formula, space group, system, theory, result
Fe5Si, P-62m, biaxially strained by -0.5% in the (0001) plane, DFT-PBEsol, strain-induced change in total energy 1.026 meV/atom; mean in-plane stress (negative in compression) -3.041 GPa
Li2Ba2AsBi, P-6m2, with the lattice vectors of Li2Ba2SbBi, DFT-HSE06, "mean NN distance 3.105 Å; ⟨d_NN⟩ (As site, 3-fold coordination) 2.857 Å"
Cr2ZrS4, C2/m, ↑↓↑↓ spin stacking of (100) planes, vdW-DF2, density of states within about 0.4 eV of the Fermi energy 0.667 states/eV per atom; maximum local spin moment 2.774 Bohr magnetons
Au4Ag2Cd3, C2/m, -2.4% biaxial strain in the (010) plane, DFT-PBEsol, density of states within about 0.2 eV of the Fermi energy 0.297 states/eV per atom; mean in-plane stress (negative in compression) -3.890 GPa